With PBE0, we obtain for Ca2(CN2)F2 (P2_1/m) an E_f of -2.24 eV/atom.

With r2SCAN+rVV10, we obtain for Hg3Ta2O2F8 (P-1) an E_f of -2.65 eV/atom.

Calculations on Th2NiP (Amm2) with r2SCAN yield an E_f of -0.92 eV/atom.

With r2SCAN, we obtain for ZrNi4P2 (P4_2/mnm) an E_f of -0.85 eV/atom.

With r2SCAN, we obtain for FeIr7 (Fm-3m) an E_f of -0.07 eV/atom.

Calculations on lithium tetrafluoroborate (I4_1/amd) with r2SCAN yield an E_f of -3.14 eV/atom. Experiment gives LiBF4 (P3121) a formation enthalpy of -1838.4 kJ/mol (298 K).

Calculations on CsCu2Cl3 (Cmcm) with r2SCAN+rVV10 yield an E_f of -1.21 eV/atom.

Calculations on HfBi (Cmcm) with r2SCAN yield an E_f of -0.25 eV/atom.

Calculations on Si12O23 (P2_1) with r2SCAN yield an E_f of -2.94 eV/atom.

Calculations on (NO2)H4F5 (C2) with optB86b-vdW yield an E_f of -1.23 eV/atom.

Calculations on GaOF (Pmn21) with r2SCAN yield an E_f of -2.40 eV/atom.

With PBEsol, we obtain for Ti2MoTc (Fm-3m) an E_f of -0.25 eV/atom.

Calculations on La2Cd17 (R-3m) with r2SCAN yield an E_f of -0.23 eV/atom.

Calculations on Na3Sb2Br9 (C2) with r2SCAN yield an E_f of -1.11 eV/atom.

Calculations on lithium azide (I-4m2) with r2SCAN yield an E_f of -0.14 eV/atom. In experiments on LiN3 (C2/m), the formation enthalpy is 0.0282 eV/atom (298 K).

Calculations on CsHS2O7 (P-1) with r2SCAN yield an E_f of -1.52 eV/atom.

Calculations on TiRhAs (Pnma) with r2SCAN yield an E_f of -0.96 eV/atom.

With r2SCAN, we obtain for Cs3Tl4Ca2Cl11 (Imm2) an E_f of -1.96 eV/atom.

With r2SCAN+rVV10, we obtain for Li2PbGe (Fm-3m) an E_f of -0.22 eV/atom.

Calculations on AcSbTe (P4/nmm) with r2SCAN+rVV10 yield an E_f of -1.49 eV/atom.

With r2SCAN+rVV10, we obtain for SrTlSb (Pnma) an E_f of -0.74 eV/atom.

Calculations on AgAlI4 (Cmcm) with r2SCAN+rVV10 yield an E_f of -0.58 eV/atom.

Calculations on YPd2Au (P4/mmm) with r2SCAN yield an E_f of -0.87 eV/atom.

Calculations on Cs2SiSb2 (Ibam) with r2SCAN+rVV10 yield an E_f of -0.46 eV/atom.

With rev-vdW-DF2, we obtain for LiBiOI2 (P4/nmm) an E_f of -1.12 eV/atom.

With r2SCAN+rVV10, we obtain for InAlSiS4 (I222) an E_f of -0.87 eV/atom.

With r2SCAN, we obtain for TiReB (P-62m) an E_f of -0.59 eV/atom.

Calculations on CaInGa (Pnma) with r2SCAN yield an E_f of -0.53 eV/atom.

With r2SCAN+rVV10, we obtain for BaCaBi2 (P21/m) an E_f of -0.92 eV/atom.

With r2SCAN, we obtain for fergusonite holmium niobate an E_f of -3.49 eV/atom.

Calculations on Rb2Pb2Si4O11 (P-1) with r2SCAN yield an E_f of -2.54 eV/atom.

With r2SCAN+rVV10, we obtain for NaNH2 (C2/m) an E_f of -0.39 eV/atom. Experimentally, NaNH2 (Fddd) has a formation enthalpy of -28.4 kcal/mol (298 K).